AlMe3 adsorbed on amorphous SiO2 with 4.1 Si-CH3 per nm², coverage 0.69 per nm², reacted: split into AlC2H6 (on O) and CH3 (on Si), 1 Al-C bond opened by r2SCAN+rVV10 (remark: not checked against measurements; one small patch, and a learned potential made the glass; counts from the monomer, though the vapour can be largely dimers; other products may be lower) => energy of reactive adsorption from the gas phase, negative for exothermic adsorption -2.01 eV
hexafluoroacetylacetone (enol) adsorbed on Si(100)-(2×1), with one OH and one H on each dimer, and every OH on the same side of the row, coverage 0.85 per nm², reacted: 1 of its O on 1 Si, 1 of its C on 1 Si, inserted into a surface bond, and in the adsorbate 1 O-H bond opened and 1 O-H bond formed, and in the surface 1 Si-Si bond opened by HSE06-D3//r2SCAN+rVV10 (remark: not checked against measurements; other products may be lower) => energy of reactive adsorption from the gas phase, negative for exothermic adsorption -1.45 eV
acetic acid adsorbed on hydroxylated monoclinic HfO2(001), with 7.6 bridging OH per nm², coverage 0.95 per nm², reacted: split into C2H3O2 (on Hf) and H (on O), 1 O-H bond opened by RPBE-D3//r2SCAN+rVV10 (remark: not checked against measurements; other products may be lower) => energy of reactive adsorption from the gas phase, negative for exothermic adsorption -1.22 eV